DFT results

When tantalum on the zirconium site in Pd1 Si1 Zr1 (Pnma) (1 out of 8) is calculated with DFT (LDA) (remark: doubtful: it includes the strain energy of another functional's geometry), the energy of substitution is 1.25 eV.